rhombohedral Y$_{4}$Ti$_{3}$O$_{12}$ (No. 148)
functional: MACE-MPA-0 (machine-learned potential)
Voigt–Reuss–Hill shear modulus: 80.20 GPa
Hill-averaged Young's modulus: 208.7 GPa
elastic stiffness constant C$_{11}$: 316.5 GPa
elastic stiffness constant C$_{12}$: 167.9 GPa
elastic stiffness constant C$_{13}$: 105.8 GPa
elastic stiffness constant C$_{33}$: 225.7 GPa

Sb2S2Se (R-3m)
functional: PET-MAD-S 1.6+D3(BJ) (machine-learned potential)
Voigt–Reuss–Hill shear modulus: 20.34 GPa
Hill-averaged Young's modulus: 51.42 GPa
elastic stiffness constant C$_{11}$: 75.51 GPa
elastic stiffness constant C$_{12}$: 23.99 GPa
elastic stiffness constant C$_{13}$: 23.17 GPa
elastic stiffness constant C$_{33}$: 45.24 GPa

triclinic Pt$_{7}$Ni$_{4}$ (No. 2)
functional: MEAM (force field)
Voigt–Reuss–Hill shear modulus: 68.85 GPa
Hill-averaged Young's modulus: 189.1 GPa
Poisson's ratio (Hill): 0.373
longitudinal wave velocity of the polycrystalline aggregate: 4.384 km/s
aggregate shear-wave velocity V$_{S}$: 1.973 km/s
Debye temperature derived from elastic moduli: 277.1 K

Mg2CuAlS4 (I-42m)
functional: PET-OMat-S (machine-learned potential)
Voigt–Reuss–Hill shear modulus: 25.78 GPa
Hill-averaged Young's modulus: 68.37 GPa
elastic stiffness constant C$_{11}$: 86.41 GPa
elastic stiffness constant C$_{12}$: 54.39 GPa
elastic stiffness constant C$_{13}$: 54.44 GPa
elastic stiffness constant C$_{33}$: 90.07 GPa

triclinic Pb$_{3}$AsO$_{4}$F$_{3}$ (No. 1)
functional: SevenNet-0 (machine-learned potential)
Voigt–Reuss–Hill shear modulus: 8.79 GPa
Hill-averaged Young's modulus: 21.30 GPa
Poisson's ratio (Hill): 0.212
longitudinal wave velocity of the polycrystalline aggregate: 1.995 km/s
aggregate shear-wave velocity V$_{S}$: 1.206 km/s
Debye temperature derived from elastic moduli: 145.2 K

rhombohedral cobalt(III) chloride (CoCl$_{3}$) (No. 148)
functional: vdW-DF2
Voigt–Reuss–Hill shear modulus: 13.46 GPa
Hill-averaged Young's modulus: 34.47 GPa
elastic stiffness constant C$_{11}$: 79.47 GPa
elastic stiffness constant C$_{12}$: 22.09 GPa
elastic stiffness constant C$_{13}$: 8.61 GPa

tetragonal Co$_{2}$PdFe$_{4}$ (No. 107)
functional: MACE-MPA-0 (machine-learned potential)
Voigt–Reuss–Hill shear modulus: 80.22 GPa
Hill-averaged Young's modulus: 209.6 GPa
elastic stiffness constant C$_{11}$: 244.3 GPa
elastic stiffness constant C$_{12}$: 140.1 GPa
elastic stiffness constant C$_{13}$: 153.8 GPa
elastic stiffness constant C$_{33}$: 237.4 GPa

trigonal W$_{3}$MoS$_{6}$Se$_{2}$ (No. 156)
functional: GFN1-xTB (tight binding)
Voigt–Reuss–Hill shear modulus: 34.49 GPa
Hill-averaged Young's modulus: 86.70 GPa
elastic stiffness constant C$_{11}$: 186.9 GPa
elastic stiffness constant C$_{12}$: 34.93 GPa
elastic stiffness constant C$_{13}$: 13.17 GPa

cubic Cs$_{2}$PdF$_{6}$ (No. 225)
functional: PBEsol
Voigt–Reuss–Hill shear modulus: 7.14 GPa
Hill-averaged Young's modulus: 18.83 GPa
elastic stiffness constant C$_{11}$: 26.80 GPa
elastic stiffness constant C$_{12}$: 12.53 GPa
elastic stiffness constant C$_{44}$: 7.15 GPa

Cs5CoSeO2 (P4/mmm)
functional: r²SCAN
Voigt–Reuss–Hill shear modulus: 8.31 GPa
Hill-averaged Young's modulus: 22.02 GPa
elastic stiffness constant C$_{11}$: 36.43 GPa
elastic stiffness constant C$_{12}$: 8.52 GPa
elastic stiffness constant C$_{13}$: 14.71 GPa
elastic stiffness constant C$_{33}$: 41.09 GPa

orthorhombic InAl$_{3}$As$_{3}$Bi (No. 38)
functional: SevenNet-l3i5 (machine-learned potential)
Voigt–Reuss–Hill shear modulus: 20.61 GPa
Hill-averaged Young's modulus: 54.33 GPa
Poisson's ratio (Hill): 0.318
longitudinal wave velocity of the polycrystalline aggregate: 4.050 km/s
aggregate shear-wave velocity V$_{S}$: 2.092 km/s
Debye temperature derived from elastic moduli: 230.3 K

W5MoN6 (P3m1)
functional: MACE-MPA-0 (machine-learned potential)
Voigt–Reuss–Hill shear modulus: 56.65 GPa
Hill-averaged Young's modulus: 154.6 GPa
elastic stiffness constant C$_{11}$: 348.9 GPa
elastic stiffness constant C$_{12}$: 219.9 GPa
elastic stiffness constant C$_{13}$: 132.0 GPa
elastic stiffness constant C$_{33}$: 188.8 GPa